1. cubic diamond (C), magnesium–beryllium defect pair (MgC–BeC), charge +1, spin 1/2, about Cs symmetry: r2SCAN on HSE06 geometries integrated spin density summed over all Be sites 0.00 electrons, integrated spin density summed over all C sites 0.95 electrons, integrated spin density summed over all Mg sites 0.05 electrons
2. 4H-SiC, phosphorus–beryllium defect pair (PSi–BeSi), 4H polytype, charge 0, spin 1/2, on the hexagonal site of Si and the quasi-cubic site of Si, about C1 symmetry: r2SCAN on HSE06 geometries integrated spin density summed over all Be sites 0.05 electrons, integrated spin density summed over all C sites 0.91 electrons, integrated spin density summed over all P sites 0.00 electrons, integrated spin density summed over all Si sites 0.04 electrons
3. wurtzite GaN, beryllium–iron defect pair (Be_{i}–Fe_{Ga}), charge +1, spin 2, about Cs symmetry: HSE06 integrated spin density summed over all Be sites -0.01 electrons, integrated spin density summed over all Fe sites 3.59 electrons, integrated spin density summed over all Ga sites 0.07 electrons, integrated spin density summed over all N sites 0.34 electrons